First-principles data

rhombohedral ordered Hg0.2Zn0.8S0.6Te0.4 (R3m) by DFT (r2SCAN) => directional harmonic mean hole mass ⟨1/mh*⟩⁻¹ 0.248 m_e